Computed values

* K2Mn3Cl8 (C2/m, #12), evaluated at temperature T = 300 K: r²SCAN+U+rVV10 intragrain lattice thermal conductivity along a for a grain size of 100 nm 0.89 W/(m·K), b-axis lattice thermal conductivity of a single 100 nm grain 1.0 W/(m·K), intragranular κ_lat along the c axis (grain size 100 nm) 1.2 W/(m·K)
* ZnP (P-1, #2), evaluated at temperature T = 600 K: DFT (r2SCAN) intragrain lattice thermal conductivity along a for a grain size of 100 nm 2.2 W/(m·K), b-axis lattice thermal conductivity of a single 100 nm grain 2.6 W/(m·K), intragranular κ_lat along the c axis (grain size 100 nm) 1.2 W/(m·K)
* In2TeSe2 (I41md, #109), evaluated at temperature T = 300 K: r²SCAN+rVV10 intragrain lattice thermal conductivity along a for a grain size of 100 nm 0.85 W/(m·K), b-axis lattice thermal conductivity of a single 100 nm grain 0.85 W/(m·K), intragranular κ_lat along the c axis (grain size 100 nm) 0.69 W/(m·K)
* double perovskite Sr2CuWO6, evaluated at temperature T = 300 K: DFT (r2SCAN) intragrain lattice thermal conductivity along a for a grain size of 100 nm 2.3 W/(m·K), b-axis lattice thermal conductivity of a single 100 nm grain 2.3 W/(m·K), intragranular κ_lat along the c axis (grain size 100 nm) 2.0 W/(m·K)
* BaUO4 (Pbcm, #57), evaluated at temperature T = 600 K: DFT (r2SCAN) intragrain lattice thermal conductivity along a for a grain size of 100 nm 1.1 W/(m·K), b-axis lattice thermal conductivity of a single 100 nm grain 1.5 W/(m·K), intragranular κ_lat along the c axis (grain size 100 nm) 1.7 W/(m·K)
* Sr3Si2B6O16 (P-1, #2), evaluated at temperature T = 600 K: DFT (r2SCAN) intragrain lattice thermal conductivity along a for a grain size of 100 nm 2.7 W/(m·K), b-axis lattice thermal conductivity of a single 100 nm grain 1.6 W/(m·K), intragranular κ_lat along the c axis (grain size 100 nm) 3.1 W/(m·K)
* BiAlRhO6 (P-31c, #163), evaluated at temperature T = 300 K: DFT (r2SCAN) intragrain lattice thermal conductivity along a for a grain size of 100 nm 6.7 W/(m·K), b-axis lattice thermal conductivity of a single 100 nm grain 6.7 W/(m·K), intragranular κ_lat along the c axis (grain size 100 nm) 6.8 W/(m·K)
* ZrSnO4 (Cmmm), at 300 K: DFT (r2SCAN) intragrain lattice thermal conductivity along a for a grain size of 100 nm 13 W/(m·K), b-axis lattice thermal conductivity of a single 100 nm grain 15 W/(m·K), intragranular κ_lat along the c axis (grain size 100 nm) 22 W/(m·K)
* PbPdF4 (I4/mcm, #140), evaluated at temperature T = 300 K: DFT (r2SCAN) intragrain lattice thermal conductivity along a for a grain size of 100 nm 1.4 W/(m·K), b-axis lattice thermal conductivity of a single 100 nm grain 1.4 W/(m·K), intragranular κ_lat along the c axis (grain size 100 nm) 2.0 W/(m·K)
* PtP2S6 (C2, #5), evaluated at temperature T = 600 K: r²SCAN+rVV10 intragrain lattice thermal conductivity along a for a grain size of 100 nm 4.3 W/(m·K), b-axis lattice thermal conductivity of a single 100 nm grain 4.3 W/(m·K), intragranular κ_lat along the c axis (grain size 100 nm) 1.0 W/(m·K)
* Ba3Pt2ZrO9 (P63/mmc, #194), evaluated at temperature T = 300 K: DFT (r2SCAN) intragrain lattice thermal conductivity along a for a grain size of 100 nm 2.7 W/(m·K), b-axis lattice thermal conductivity of a single 100 nm grain 2.7 W/(m·K), intragranular κ_lat along the c axis (grain size 100 nm) 2.9 W/(m·K)
* GdCuO3 (Pnma, #62), evaluated at temperature T = 300 K: DFT (r2SCAN) intragrain lattice thermal conductivity along a for a grain size of 100 nm 3.7 W/(m·K), b-axis lattice thermal conductivity of a single 100 nm grain 8.9 W/(m·K), intragranular κ_lat along the c axis (grain size 100 nm) 4.9 W/(m·K)
* SrTi2O5 (C2, #5), evaluated at temperature T = 300 K: DFT (r2SCAN) intragrain lattice thermal conductivity along a for a grain size of 100 nm 1.4 W/(m·K), b-axis lattice thermal conductivity of a single 100 nm grain 2.5 W/(m·K), intragranular κ_lat along the c axis (grain size 100 nm) 1.5 W/(m·K)
* orthorhombic SnS (Pnma, #62), evaluated at temperature T = 300 K: r²SCAN+rVV10 intragrain lattice thermal conductivity along a for a grain size of 100 nm 1.1 W/(m·K), b-axis lattice thermal conductivity of a single 100 nm grain 3.2 W/(m·K), intragranular κ_lat along the c axis (grain size 100 nm) 1.7 W/(m·K)
* CuCdGaS3 (Cm), at 600 K: DFT (r2SCAN) intragrain lattice thermal conductivity along a for a grain size of 100 nm 1.5 W/(m·K), b-axis lattice thermal conductivity of a single 100 nm grain 2.1 W/(m·K), intragranular κ_lat along the c axis (grain size 100 nm) 1.4 W/(m·K)
* Rb2PtAs2 (Cmcm, #63), evaluated at temperature T = 300 K: r²SCAN+rVV10 intragrain lattice thermal conductivity along a for a grain size of 100 nm 0.47 W/(m·K), b-axis lattice thermal conductivity of a single 100 nm grain 0.36 W/(m·K), intragranular κ_lat along the c axis (grain size 100 nm) 0.64 W/(m·K)